Calculations on 3R-MoS2 (-2% biaxial strain in the (0001) plane) with HSE06@PBE yield a theoretical smallest direct gap of 2.706 eV. With PET-OMat-S (machine-learned potential), we obtain for TiMo4 (space group #166) (at 6 GPa) a volume of 15.8 Å³/atom. With GGA-PBEsol, we obtain for LiHgC12 (space group #191) a bulk modulus of 95 GPa. Calculations on CsGaRe2O6 (space group #123) with MACE-MPA-0 (machine-learned potential) yield a bulk modulus of 148 GPa. Calculations on ordered Sn0.4Ge0.2Si0.4 (space group #160) with TPSS yield a density of states within about 0.2 eV of the Fermi level of 0.209 states/eV per atom. With GGA-PBEsol, we obtain for ordered AlSe0.25S0.75 (space group #6) (remark: without LO-TO splitting) a highest zone-center phonon frequency of 482 cm-1. With MACE-MPA-0 (machine-learned potential), we obtain for Mn3Co3S8 (space group #166) (-1.2% biaxial strain in the (0001) plane) a volume of 15.1 Å³/atom. Calculations on ordered Sn0.5Si0.5O2 (space group #4) (+0.5% biaxial strain in the (010) plane) with GGA-PBE yield a mean electron effective mass of 0.54 m_e. Calculations on ordered Ge0.25Si0.75O2 (space group #65) (+1.6% biaxial strain in the (001) plane) with HSE06@PBE yield a theoretical band gap of 5.72 eV. With PW91, we obtain for ZrNbF6 (space group Fm-3m) (+3% biaxial strain in the (001) plane) a theoretical band gap of 0.00 eV. Calculations on Ge7Si5 (space group #156) (-3% biaxial strain in the (10-10) plane) with r²SCAN yield a lattice constant c of 18.85 Å, a density of 4.365 g/cm³, a mean distance to the nearest neighbour of 2.354 Å, a shortest distance from Si to its first shell of neighbours of 2.316 Å, a longest distance from Si to its first shell of neighbours of 2.390 Å and a strain normal to the (10-10) plane of 1.431 %. With LDA, we obtain for h-BN an elastic constant C33 of 29.63 GPa, an elastic constant C44 of 4.33 GPa and a Poisson's ratio (Hill average) of 0.221. As measured, it has a C33 of 32.4 GPa (hexagonal), a C44 of 6.2 GPa (hexagonal, Raman spectroscopy) and a Poisson's ratio of 0.2 (hexagonal (h-BN)).